DFT results

[PBEsol on r²SCAN geometries] Si(111), with one H on each top Si atom, then modified (added HCl: 1.7 per nm²), recoil ejection of Cl from the surface, kick along the outward normal to the Cl atom, which has 1 Cl-Si bond to the surface and lies 0.26 Å below the highest atom, 1.15 nm² cell at 0 K (remark: the same calculation in r2SCAN missed its lab check on differences between elements' cohesive energies): neutral Cl removal energy at frozen geometry = 4.42 eV